Computed values

According to r2SCAN, Sc4PdPtCu2 (space group R-3m) has a mean atoms-in-molecules (AIM) basin volume for Sc of 10.9 Å3, a mean atoms-in-molecules (AIM) basin volume for Pd of 26.2 Å3, a mean atoms-in-molecules (AIM) basin volume for Pt of 29.1 Å3 and a mean atoms-in-molecules (AIM) basin volume for Cu of 20.0 Å3.
At the HSE06 level, Eu2GeO4(CO3) (space group P-1) shows a computed bandgap of 2.75 eV.
According to r²SCAN+U, tetragonal NiCr2O4 has an effective density of states in the valence band at 300 K of 5.4e+19 per cm³, a separation of the two highest valence bands in the VBM spin channel of 0.35 eV and an energy separation between the spin-up and spin-down valence-band maxima of 0.44 eV.
At the r2SCAN level, ScGeSe (space group P4/nmm) shows a reflectivity at 450 nm of 42 %, a reflectivity at 550 nm of 40 %, a reflectivity at 633 nm of 52 % and a reflectivity at 650 nm of 53 %.
At the r2SCAN level, Y4RhBi (space group P21/m) shows an E_f of -0.68 eV per atom.
According to r²SCAN+rVV10 shifted to the HSE06 gap, Ba2SnTe4 (space group P21/c) has a refractive index approximately perpendicular to (001) at a wavelength of 589 nm of 3.19, a refractive index at 589 nm in a direction 7° from the a axis of 3.01 and a RI at 589 nm (along b) of 3.51.
According to r2SCAN, CrRhZnGa (space group F-43m) has a computed bandgap of 0.00 eV.
According to r2SCAN, La2Pd6GaB (space group Pmmn) has a volume-specific absorption cross-section σ_abs/V of a small sphere in H₂O (400–700 nm) of 18 μm²/μm³ and a volume-specific absorption cross-section σ_abs/V of a small sphere in H₂O (700–1350 nm) of 7.0 μm²/μm³.
According to r2SCAN, SrCo3Si7 (space group R-3c) has a resistivity × MFP, worst axis of 51.7 ×10⁻¹⁶ Ω m².
At the r2SCAN level, CrFeAlB2 (space group Amm2) shows a bulk modulus B of 219 GPa.
According to r²SCAN+U, CrGeNbO6 (space group P42nm) has an E_f of -2.45 eV per atom.
At the r2SCAN level, LaAu3Si2 (space group C2/m) shows a reflectivity at 450 nm of 48 %, a reflectivity at 550 nm of 53 %, a reflectivity at 633 nm of 53 % and a reflectivity at 650 nm of 53 %.